First-principles data

rhombohedral ZnTe (zinc telluride) [R3̄m, no. 166] was studied in rev-vdW-DF2, where its frequency of the lowest Γ-point optical mode (negative values denote imaginary frequencies) equals 25.21 1/cm, its directionally averaged lattice thermal conductivity κL at room temperature equals 3.728 W/(m K), its in-plane (⊥ c) lattice thermal conductivity at room temperature equals 5.139 W/(m K) and its average κL at room temperature (isotopically pure) equals 3.785 W/(m K). In the lab, ZnTe (F-43m) shows a thermal conductivity of 0.18 W/(cm K) (300 K, lattice part). In the lab, ZnTe (cubic, F-43m) shows a thermal conductivity of 0.18 W/(cm K) (300 K).